* rutile GeO2 (P42/mnm), N on O's site, net spin 0 μB at charge +5 and 1 μB at charge +4, in a metastable form at charge +5: HSE06 + one-dimensional multiphonon theory (remark: it has rearranged away from the named sites; the same atoms are lower as another defect; an unsure charge correction; from an extrapolated curve; other routes probably dominate; such values missed their lab check badly, and real capture can be far faster) direct nonradiative multiphonon electron capture cross section at T = 300 K, initial charge state +5 1.2e-20 cm², direct nonradiative multiphonon electron capture cross section at T = 150 K, initial charge state +5 1.9e-21 cm², direct nonradiative multiphonon electron capture cross section at T = 450 K, initial charge state +5 1.1e-19 cm², electron trapping coefficient at 300 K via direct multiphonon emission, trap charge state +5 prior to capture 2.7e-13 cm³/s, activation energy of the electron capture cross-section near 300 K, charge state +5 0.12 eV
* beryllium and germanium co-doped AlN, hexagonal BN-like polymorph with planarity enforced, 25% and 25% of cation sites respectively, unstressed, disorder represented by a single Al$_{24}$Be$_{12}$Ge$_{12}$N$_{48}$ quasirandom cell: HSE06 on r2SCAN+rVV10 geometries (remark: this method missed its lab check) calculated bandgap (counting any defect levels) 2.3 eV
* amorphous Ga-Zn oxide (Ga:Zn = 5:1), Zn atom (bonded to 4 O; 3.66 Å from the defect) at an O vacancy holding two H (charge 0; as two H on metals; the missing O was bonded to 2 Ga and 1 Zn; nearest metals Ga at 1.7 Å, Ga at 1.9 Å, Zn at 2.0 Å, Ga at 3.0 Å and Ga at 3.2 Å): HSE06 on r2SCAN geometries (remark: such values missed their lab check; a learned potential made the glass; the sign means little, as η is near 1) zinc-67 quadrupolar coupling C_Q -14.3 MHz
* wurtzite CaO with 1 Be on Ca sites in a 16-formula-unit supercell, under stress-free conditions: GGA-PBEsol (remark: not checked against measurements; the wurtzite cell's phonons weren't tested) energy relative to the rock-salt phase 162.5 meV per formula unit
* amorphous In-Ga-Zn-O (In:Ga:Zn = 3:1:1), In atom (neighbours O at 1.99, 2.06, 2.18, 2.29 and 2.61 Å; nearest metal In at 3.16 Å; 2.46 Å from the defect) at an O vacancy (charge +2; the missing O was bonded to 3 In; nearest metals In at 2.2 Å, In at 2.5 Å, In at 3.1 Å, Ga at 3.5 Å and In at 3.5 Å): LAK ΔSCF on r2SCAN geometries (remark: not checked against measurements; a learned potential made the glass; without the cell's charged background, about 0.2 eV higher per unit of positive charge) In 3d core-level binding energy shift relative to the In average in the defect-free film 0.80 eV
* amorphous In-Ga-Zn-O (In:Ga:Zn = 1:1:2), O atom (neighbours Ga at 1.86 Å (which has 4 O), Zn at 1.97 Å (4 O), Zn at 2.10 Å (4 O), In at 2.39 Å (6 O)), defect-free, melt-quenched sample 7, broadened by 1 eV, energy scale aligned to the experimental peak of ZnO: r2SCAN with half a core hole (remark: such values missed their lab check; a learned potential made the glass) oxygen K-edge XAS onset (0.25 Mb cross-section threshold) 532.75 eV, normalized first moment of the O K-edge XAS spectrum over 528–548 eV 538.67 eV, O K-edge NEXAFS peak position (1st of 2) 534.8 eV, energy position of oxygen K-edge XANES peak 2 of 2 545.9 eV
* Q³ α-cristobalite SiO$_2$(101) surface (4.9 SiOH nm⁻²), band of the torsion of OH bonded to Hf (one mode per cell) at the reacting site after the step O-HfI3* + H2O → O-HfI2(OH)* + HI (earlier: HfI4 binds at O-H and loses I as HI), cell area 1.6 nm²: GGA-PBEsol (remark: such values missed their lab check in r2SCAN+rVV10; the product may have lower forms; less sure, as it couples to atoms that were held) vibrational frequency in the harmonic approximation 348 cm-1
* gaseous CHF2OCH3, name: difluoromethyl methyl ether: binary-encounter-Bethe (BEB) theory on G0W0 levels//ωB97X-D3(BJ) (remark: not checked against measurements) 200 eV total electron ionisation (EI) cross-section 7.64 Å², 500 eV total electron ionisation (EI) cross-section 4.88 Å², 1000 eV total electron ionisation (EI) cross-section 3.06 Å²